Computed values

Q: What does rev-vdW-DF2 give for the band of the bend of CH bonded to two C and Ru (mixed with the C-C stretch of CH bonded to two C and Ru; the highest in wavenumber of 3 such; 2 modes per cell) at the reacting site before the step O-Ru(EtCp)* + N2H4 → O-Ru(NHNH2)* + EtCpH (earlier: Ru(EtCp)(dmpd) binds at O-H and loses dmpd as Hdmpd; dmpd = 2,4-dimethylpentadienyl) on α-cristobalite SiO2(101) with 4.9 single silanols per nm² (1.6 nm² cell) (remark: not checked against measurements)?
A: The infrared intensity I_⊥ (per cell, field perpendicular to the surface plane) is 1.1 km/mol.

Q: What does r2SCAN+rVV10 give for the band of the antisymmetric deformation of CH3 bonded to Ge (2 modes per cell) at the reacting site before the step CH3* + H* → CH4(g) (at two bonded surface atoms (Ge-CH3 and Ge-H)) on otherwise hydrogen-terminated Si(110) surface (1.3 nm² cell) (remark: not checked against measurements)?
A: The infrared intensity I_⊥ (per cell, field perpendicular to the surface plane) is 3.2 km/mol.